First-principles data

Crystal & Space group & Method & Arithmetic mean of the Voigt and Reuss shear moduli [GPa] & Young's modulus E in the Hill approximation [GPa] & Elastic stiffness c11 [GPa] & Elastic stiffness c12 [GPa] & Elastic stiffness c44 [GPa] & Maximum atom-resolved spin moment [Bohr magnetons] \\
\hline
MnTiF6 & Fm-3m & PBEsol & 30.34 & 81.06 & 184.3 & 31.30 & 14.46 & 4.518 \\